## Si(100)-(2×1), with one Cl on each dimer atom, etch step (*Si)2(*SiCl)Si• + CHF3(g) → (*Si)2(*SiCl)SiF + CHF2(g) (the dangling bond taking F from CHF3), 1.18 nm² cell
r²SCAN+rVV10 results
change in outward dipole moment per cell from the initial surface to the transition state: 0.34 e Å
Hirshfeld charge on the reacting Si atom at the transition state: 0.09 e
Hirshfeld charge on the reacting C atom at the transition state: 0.25 e
Hirshfeld charge on the reacting F atom at the transition state: -0.14 e
Δμ per cell along the outward normal (final minus initial surface, any gaseous product removed): -0.07 e Å